Simulation summary

## substrate-free ZrO2 film with a thickness of 8 cation layers, cut parallel to the (101) plane of the polar Pca21 crystal, polar along c, each face carrying 2 × 2 F in place of 2 O per 37 Å²
r2SCAN on r2SCAN+rVV10 geometries results
remark: not checked against measurements; includes the effect of the field from its faces' net charge; the bare film is only metastable; it may have no barrier to the lower form; only metastable
energy change from the bare film (per O replaced by 2 F, taking up HF and giving off H2O, negative if favorable): -2.557 eV

## a free-standing (010) film of 6 cation layers cut from polar orthorhombic (Pca21) HfO2, polar axis c, with 2 NH3 taken up on each face per 26 Å² cell
r2SCAN+rVV10 results
remark: not checked against measurements; the bare film is only metastable
energy change from the bare film (per NH3 taken up, negative if favorable): -1.492 eV

## substrate-free Hf0.5Zr0.5O2 film with a thickness of 3 cation layers, cut parallel to the (001) plane of the polar Pca21 crystal, polar along c, Hf and Zr ordered in alternate layers, positive face carrying 1 extra OH⁻ and negative face 1 extra H⁺ per 26 Å²
LDA on r2SCAN+rVV10 geometries results
remark: not checked against measurements; the bare film is only metastable
energy change from the bare film (per pair of charges put on the faces, taking up H2O, negative if favorable): -3.740 eV